Calculated properties

At the VASP (HSE06 single points, Freysoldt) level, threefold vacancy beside Nb and Sr in HfO2 at Δμ(O) = −1 eV shows an energy depth of the first captured electron of 2.42 eV, an ionic relaxation energy for the first excess electron of 1.12 eV, a correlation energy U of the defect center of 0.651 eV and an E_b of 2.28 eV.